Calculations on a (310)-oriented surface of TiTaO4 (space group I41md) (top layer 2 O, then 2 O, TiTa and 2 O, from the bulk band edges) with HSE06 yield a conduction band minimum below the vacuum level of 3.53 eV.

Calculations on a (10-11)-oriented surface of hexagonal tungsten disilicide (top layer Si, then WSi, from the bulk band edges) with HSE06 yield a conduction band minimum below the vacuum level of 4.19 eV.